| crystal | theory | electronic permittivity | lowest optical vibration at Γ [cm⁻¹] | highest vibration at Γ, with the longitudinal shift [cm⁻¹] |
|---|---|---|---|---|
| X2-Sc2SiO5 | r²SCANh | 3.46 | 118 | 1066 |